Calculated properties

hybrid DFT (HSE06) gives the neutral $\mathrm{Vac_{Al}}$ defect (next to 10 Al and 2 Cr) in cubic Al$_7$Cr (Fm$\bar{3}$m) (Al-rich case, periodic cell with 32 atoms) (remark: doubtful: it includes the strain energy of another functional's geometry) a formation enthalpy of 0.95 eV. r²SCAN+D3(BJ) predicts that the (100) face of monoclinic ordered InP$_{0.6}$Sb$_{0.4}$ (C2) (9.7 Å thick) (remark: doubtful: it includes the strain energy of another functional's geometry) has a γ$_{surf}$ of 0.89 J m-2. r²SCAN+D3(BJ)-ATM gives orthorhombic SnTiSb (Fddd) an electronic DOS in a window of about ±0.4 eV centered on the Fermi energy of 0.575 states/eV per atom. DFT (r2SCAN) predicts that the (110) face of tetragonal Pt$_5$Ti$_3$ (P4/mmm) (4.7 Å thick) has an electronic DOS in a window of about ±0.2 eV centered on the Fermi energy of 0.761 states/eV per atom. SG4 gives monoclinic Sc$_2$TeSeCl$_2$ (C2/c) (remark: doubtful: it includes the strain energy of another functional's geometry) a mixing enthalpy with respect to Pmmn ScSeCl and Pmmn ScTeCl of 7.119 meV per atom. LAK gives the neutral $\mathrm{Ta_{Si}}$ defect in rhombohedral TaSiC$_2$ (R3m) (28 atoms per supercell, pure elements as reference) (remark: doubtful: it includes the strain energy of another functional's geometry) a formation enthalpy of -0.47 eV. DFT (r2SCAN) predicts that tetragonal Ti$_4$Ba$_4$P$_7$N (I$\bar{4}$2m) has an electronic DOS in a window of about ±0.4 eV centered on the Fermi energy of 0.154 states/eV per atom and a mixing enthalpy with respect to P4/nmm BaTiN$_2$ and P4/nmm BaTiP$_2$ of 45.84 meV per atom. vdW-DF3-opt1 gives tetragonal ordered Si$_{0.25}$Ge$_{0.75}$ (I$\bar{4}$2d) a calculated band-gap energy of 0.36 eV. r²SCAN+rVV10 predicts that the $\mathrm{Li_{In}}$ defect in cubic indium(III) nitride (1/27 substitution) (remark: doubtful: the moment doesn't fit the electron count, so bands are partly filled on this k-mesh) has a net magnetic moment of the simulation cell (spin only) of 1.772 μB and a highest spin moment of any atom of 0.274 μB. SevenNet-l3i5 (machine-learned potential) gives the neutral $\mathrm{Mn_{Ti}}$ defect in tetragonal Mn$_3$NbTi$_2$ (P4/mmm) (24 atoms per supercell, pure elements as reference) a formation enthalpy of 0.90 eV. DFT-PBEsol gives Ti6PtTe2 (P-62m) a bulk modulus B$_0$ of 136 GPa. PET-OMat-S (machine-learned potential) predicts that monoclinic Al$_2$TaTiC$_4$ (C2/m) has a bulk modulus B$_0$ of 211 GPa.